| Formula | Symmetry | measured | Functional | Remark | Result |
|---|---|---|---|---|---|
| BiIn2GaO6 | R3 | - | PBEsol | - | calculated density 7.978 g/cm3; mean nearest-neighbour (NN) spacing 2.075 Å; cell parameter a 5.512 Å; c lattice constant 14.34 Å; average Bi-site bond length (6 nearest neighbors) 2.371 Å |
| HfNbO4 | No. 115 | - | PBEsol | - | calculated density 8.810 g/cm3; mean nearest-neighbour (NN) spacing 2.048 Å; cell parameter a 3.543 Å; c lattice constant 5.037 Å; average Nb-site bond length (4 nearest neighbors) 2.038 Å |
| zinc metal | No. 220 | Zn (P63/mmc): density 7.13 g/cm³ (293 K) | r2SCAN | doubtful | calculated density 7.106 g/cm3 |
| Ni3PdSi4Ti4 | No. 6 | - | r2SCAN | - | calculated density 6.055 g/cm3; mean nearest-neighbour (NN) spacing 2.403 Å; cell parameter a 6.187 Å; unit cell dimension b 3.669 Å; c lattice constant 7.084 Å; ∠(a, c) of the conventional cell 90.47 degrees |
| Mg4Se4SnTe | No. 160 | - | rev-vdW-DF2 | - | calculated density 4.763 g/cm3; mean nearest-neighbour (NN) spacing 2.797 Å; cell parameter a 3.998 Å; c lattice constant 49.83 Å; average Mg-site bond length (3 nearest neighbors) 2.754 Å |
| Mg6S5Se | No. 156 | - | PBEsol | - | calculated density 2.307 g/cm3; mean nearest-neighbour (NN) spacing 2.454 Å; cell parameter a 4.033 Å; c lattice constant 19.68 Å; average Mg-site bond length (4 nearest neighbors) 2.467 Å |
| HfO9Pb3Sn2 | No. 65 | - | PBEsol | - | calculated density 9.577 g/cm3; mean nearest-neighbour (NN) spacing 2.178 Å; cell parameter a 5.767 Å; unit cell dimension b 17.33 Å; c lattice constant 4.098 Å; average Sn-site bond length (6 nearest neighbors) 2.042 Å |
| AsGa3N2 | No. 44 | - | PBEsol | - | calculated density 5.990 g/cm3; mean nearest-neighbour (NN) spacing 2.035 Å; cell parameter a 3.431 Å; unit cell dimension b 10.38 Å; c lattice constant 4.859 Å; average distance from the Ga site to the atoms in its nearest-neighbour shell 1.999 Å |
| BrNW | No. 187 | - | rVV10 | - | calculated density 9.953 g/cm3; mean nearest-neighbour (NN) spacing 2.395 Å; cell parameter a 3.087 Å; c lattice constant 11.23 Å; average distance from the W site to the atoms in its nearest-neighbour shell 2.626 Å |
| CaLi2Si | No. 221 | - | PBE | - | calculated density 1.688 g/cm3; mean nearest-neighbour (NN) spacing 2.734 Å; cell parameter a 6.860 Å |
| Cl2S4Sc2Ti | No. 139 | - | PBE | - | calculated density 2.154 g/cm3; mean nearest-neighbour (NN) spacing 2.428 Å; cell parameter a 7.157 Å; c lattice constant 10.14 Å; average Ti-site bond length (4 nearest neighbors) 2.343 Å |
| ordered In0.5Al0.5 | No. 166 | - | PBE | - | calculated density 5.284 g/cm3; mean nearest-neighbour (NN) spacing 3.151 Å; cell parameter a 3.166 Å; c lattice constant 15.40 Å; average In-site bond length (12 nearest neighbors) 3.159 Å |